r2SCAN with half a core hole gives a hydroxyl's O at interstitial H (charge +1) in amorphous In-Ga mixed oxide with a molar In-to-Ga ratio of 1:5 (remark: such values missed their lab check; a learned potential made the glass; some sites include a lasting rearrangement of the glass) an edge-onset shift ΔE in the O K-edge absorption spectrum versus the same atom in the defect-free host, highest of 32 sites of 3.29 eV, a spread (1 s.d.) of the X-ray absorption onset shift at the oxygen K edge among 32 sites of 0.55 eV, an O K-edge XAS onset shift versus the same atom in the defect-free cell, averaged over 14 sites with 2 Ga neighbours of 2.01 eV, an avg. O K-edge XAS ΔE<sub>onset</sub> (5 sites bonded to 2 In + 1 Ga, ref. same atom without defect) of 2.17 eV, an avg. O K-edge XAS ΔE<sub>onset</sub> (9 sites bonded to 1 In + 1 Ga, ref. same atom without defect) of 1.44 eV and an avg. O K-edge XAS ΔE<sub>onset</sub> (4 sites bonded to 1 In + 2 Ga, ref. same atom without defect) of 1.82 eV.